First-principles data

With PBEsol, we obtain for Pd7CuP2 (No. 139) (remark: without LO-TO splitting) a top optical phonon of 350 cm⁻¹.

With PET-MAD-S 1.6 (machine-learned potential), we obtain for Y2AuCuSi2 (No. 187) (remark: without LO-TO splitting) a top optical phonon of 350 cm⁻¹.

Calculations on Ti2Pt3 (Cmcm) with PET-MAD-S 1.6 (machine-learned potential) (remark: without LO-TO splitting) yield a top optical phonon of 277 cm⁻¹.

With MACE-MPA-0 (machine-learned potential), we obtain for CoCu2Al4 (No. 12) (remark: without LO-TO splitting) a top optical phonon of 364 cm⁻¹.

With PET-OMat-S+D3(BJ) (machine-learned potential), we obtain for MgBi2Te4 (No. 166) (remark: without LO-TO splitting) a top optical phonon of 206 cm⁻¹.

With PBEsol, we obtain for RuTlTeO6 (No. 149) (remark: without LO-TO splitting) a top optical phonon of 598 cm⁻¹.

Calculations on SrLa2Ag (No. 99) with PBEsol (remark: without LO-TO splitting) yield a top optical phonon of 106 cm⁻¹.

Calculations on Y2ZnAl (No. 123) with SevenNet-l3i5 (machine-learned potential) (remark: without LO-TO splitting) yield a top optical phonon of 237 cm⁻¹.

Calculations on CrGaSe3 (No. 36) with rVV10 (remark: without LO-TO splitting) yield a top optical phonon of 268 cm⁻¹.

With MACE-MPA-0 (machine-learned potential), we obtain for PtNi2CuAl4 (No. 99) (remark: without LO-TO splitting) a top optical phonon of 338 cm⁻¹.

With MACE-MPA-0 (machine-learned potential), we obtain for SrBiO2Cl (P21/m) (remark: without LO-TO splitting) a top optical phonon of 559 cm⁻¹.

With SevenNet-0 (machine-learned potential), we obtain for Ni6In2N (No. 225) (remark: without LO-TO splitting) a top optical phonon of 551 cm⁻¹.

Calculations on La3Y2Au3 (No. 71) with PBEsol (remark: without LO-TO splitting) yield a top optical phonon of 172 cm⁻¹.

Calculations on SrHfPd2 (No. 123) with PBEsol (remark: without LO-TO splitting) yield a top optical phonon of 163 cm⁻¹.

With PET-OMat-S (machine-learned potential), we obtain for BaSr2Ag6 (No. 191) (remark: without LO-TO splitting) a top optical phonon of 143 cm⁻¹.

With PBEsol, we obtain for Rb3LaCl6 (No. 12) (remark: without LO-TO splitting) a top optical phonon of 250 cm⁻¹.

With PET-MAD-S 1.6 (machine-learned potential), we obtain for Sc4AgZn2Al (No. 166) (remark: without LO-TO splitting) a top optical phonon of 285 cm⁻¹.

Calculations on MgCd2Hg2S5 (No. 44) with MACE-MPA-0 (machine-learned potential) (remark: without LO-TO splitting) yield a top optical phonon of 321 cm⁻¹.

With SevenNet-0 (machine-learned potential), we obtain for MgAcReO6 (No. 149) (remark: without LO-TO splitting) a top optical phonon of 743 cm⁻¹.

With PET-OMat-S (machine-learned potential), we obtain for Ti2MoAl3 (No. 65) (remark: without LO-TO splitting) a top optical phonon of 329 cm⁻¹.

With PBEsol, we obtain for AgZn2BO4 (No. 121) (remark: without LO-TO splitting) a top optical phonon of 872 cm⁻¹.

With EAM (force field), we obtain for TaMo10 (No. 12) (remark: without LO-TO splitting) a top optical phonon of 271 cm⁻¹.

Calculations on Au3Ag2Sn3 (P63/mcm) with PET-MAD-S 1.6 (machine-learned potential) (remark: without LO-TO splitting) yield a top optical phonon of 149 cm⁻¹.

With SevenNet-0 (machine-learned potential), we obtain for BaCaPb (No. 129) (remark: doubtful: it relaxed to a cell whose proportions differ from the given one's by over 8%; without LO-TO splitting) a top optical phonon of 148 cm⁻¹.

With PBEsol, we obtain for Cu8P (I4/mmm) (remark: without LO-TO splitting) a top optical phonon of 235 cm⁻¹.

With PBEsol, we obtain for Ge5Si (No. 4) (remark: without LO-TO splitting) a top optical phonon of 387 cm⁻¹.

With PBEsol, we obtain for Mg6Pt2Ag (No. 164) (remark: without LO-TO splitting) a top optical phonon of 317 cm⁻¹.

With PBEsol, we obtain for Cs2SrSn2Se4 (No. 12) (remark: without LO-TO splitting) a top optical phonon of 200 cm⁻¹.

With MACE-MPA-0 (machine-learned potential), we obtain for RbNiInCl6 (No. 149) (remark: without LO-TO splitting) a top optical phonon of 266 cm⁻¹.

With EAM (force field), we obtain for Zr2Ni2Au (No. 127) (remark: doubtful: it relaxed to a cell whose proportions differ from the given one's by over 8%; without LO-TO splitting) a top optical phonon of 275 cm⁻¹.

Calculations on V4WRu (No. 123) with PBEsol (remark: without LO-TO splitting) yield a top optical phonon of 336 cm⁻¹.

Calculations on TaFeGe (No. 189) with r2SCAN (remark: without LO-TO splitting) yield a top optical phonon of 314 cm⁻¹.